Calculated properties

- thermal MoSi2 ALD on the Si termination of hexagonal MoSi2(10-11) with Mo(PF3)6 in the first half-cycle and SiH3N(CH3)2 in the second, doses: 10 Pa for 2 s then 100 Pa for 10 s, with 5 s purges: a mean-field microkinetic model on rev-vdW-DF2 (worse than guessing on published processes) (remark: this model missed its lab check; saturation is unsure, as dense layers rebuild the surface; no growth of MoSi2, with solid Si3N4 favoured; that may be false, as this functional puts deposition too far uphill) net Mo growth per cycle (200 °C) 0.00 atoms/nm², net Si growth per cycle (200 °C) 0.00 atoms/nm²
- CH3CHI adsorbed on Mo(110) with a precoverage of 3.6 PF3 nm⁻², 1.12 nm² surface supercell: optB88-vdW//rev-vdW-DF2 (remark: the same calculation in rev-vdW-DF2 missed its lab check on clean surfaces) formation energy (against CH4(g), HI(g) and H2(g)) 1.79 eV
- heavily Si-doped γ-InSe (R3m), [Si] = 5.3×10²⁰ cm⁻³ (3.12% of In sites), 3D bulk layered phase, charge-neutral ordered dopants, site bonded to 3 Se and 1 In, upper half of its layer along z, undoped r2SCAN+rVV10 cell, 3m dopant site, no spin-orbit: LAK on r2SCAN+rVV10 geometries (remark: the same calculation in HSE06 missed its lab check; another form is close in energy, and other methods may prefer it; the sampled k-points may miss some valleys) optical effective mass of the electrons 0.368 m_e, unscreened plasma energy 1.41 eV
- Rh(CH2CHCH2)3 adsorbed on H-precovered Rh(111) with 5.1 H atoms per nm², 1.57 nm² surface supercell: r2SCAN+rVV10//rev-vdW-DF2 (remark: the same calculation in rev-vdW-DF2 missed its lab check on clean surfaces; it may split as it lands; the slab's lower magnetic state isn't used) change in adsorption energy from the clean surface (positive if weaker) 0.06 eV
- monoclinic HfO2, (Sc_Hf + Y_Hf) complex, charge -1, spin 1/2, about C1 symmetry, nucleus: Sc with 7 O at 2.06 to 2.26 Å, part of the defect, 2.15 Å from the atom with the most spin: HSE06 (remark: this charge is never the stable one) net spin on the atom (in its Voronoi cell) -0.011 electrons, net s spin on the atom (in its PAW sphere) -0.001 electrons, net p spin on the atom (in its PAW sphere) -0.002 electrons, net d spin on the atom (in its PAW sphere) -0.011 electrons
- parallel-oriented WS2 bilayer during a lateral shift of its top layer from AbA BcB to AbA CaC stacking, biaxial strain of -1%, stacking sequence read from the bottom up, capital letters denote anions: optB86b-vdW (remark: not checked against measurements; this method probably binds layers somewhat too strongly) interlayer binding energy 24.96 meV/Å², sliding barrier 13.95 meV per unit cell, sliding barrier per area 1.637 meV/Å²
- interstitial H in amorphous In-Sn-O with an In/Sn atomic ratio of 5/1, charge -1, hydroxyl O bonded to In at 2.06 and 2.08 Å, next O at 1.48 Å from H: r2SCAN (remark: a learned potential made the glass; this method's wavenumbers just missed their lab check) harmonic O-H stretch wavenumber 2801 cm-1, O-H bond length 1.008 Å, Bader charge of H 0.63 e
- isolated Pd adatom on the bare AlN(10-10) surface: PBEsol (remark: the same calculation in r2SCAN+rVV10 missed its lab check on barriers) hopping diffusion barrier in the easiest direction 0.443 eV, hopping diffusion barrier in the second easiest direction 0.847 eV
- zinc-blende GaP [F-43m], Ir on Ga's site: r2SCAN with HSE06 band edges (remark: a charge may not be stable) highest stable charge 2 e
- bare wurtzite ZnO(10-10), recoil ejection of O from the surface, 7.89 eV recoil of the topmost O atom (3 O-Zn bonds to the surface) at 25° to the outward normal, random open azimuth, 1.34 nm² supercell, 0 K, one trajectory: r2SCAN molecular dynamics rise of the O (at 6.59 fs) 0.57 Å, rise of the O (at 12.87 fs) 1.05 Å, rise of the O (at 20.38 fs) 1.51 Å, rise of the O (at 32.36 fs) 2.06 Å, rise of the O (at 46.27 fs) 2.54 Å, rise of the O (at 64.04 fs) 3.01 Å
- added Sr atom in a-Ta2O5, charge state +2, averaged over the lowest-energy site in each cell: r2SCAN (remark: a learned potential made the glass) Bader charge of Sr 1.69 e, net spin moment 0.0 μB
- a-InGaZnO (In:Ga:Zn = 2:1:3), Zn atom (bonded to 4 O at 1.97 to 2.02 Å), pristine, quenched model 5: HSE06 on r2SCAN geometries (remark: such values missed their lab check; a learned potential made the glass; the sign means little, as η is near 1) quadrupole coupling C_Q of ⁶⁷Zn 12.0 MHz